crystal	case	method	remark	indium-115 quadrupolar coupling C_Q [MHz]	quadrupole asymmetry parameter η
InGaZnO₄ quenched into the amorphous state at 270 K ps⁻¹	In atom (bonded to 6 O; to 5 O without the defect; 3.00 Å from the defect) at interstitial H (charge -1; as a hydroxyl; nearest metals In at 2.5 Å, In at 2.5 Å, In at 2.8 Å, Zn at 2.8 Å and In at 3.0 Å)	r2SCAN	such values missed their lab check, which had only other elements; a learned potential made the glass; metals trap two of the electrons, and in HSE06 such forms are almost never as stable as charge +1	183	0.50